compound & space group & system & functional & Bader charge on Sb in the most stable configuration [e] & magnetic moment of Sb in the lowest-energy state [μ_B] & relaxation volume in the lowest-energy state [Å³] & shortest Sb-Ni distance in the lowest-energy state [Å] & shortest Sb-Si distance in the lowest-energy state [Å] \\
\hline
dinickel silicide & Pnma, No. 62 & interstitial Sb diffusion, short axis b, intermediate axis a, long axis c & r²SCAN & 0.36 & 0 & 28.2 & 2.41 & 3.07 \\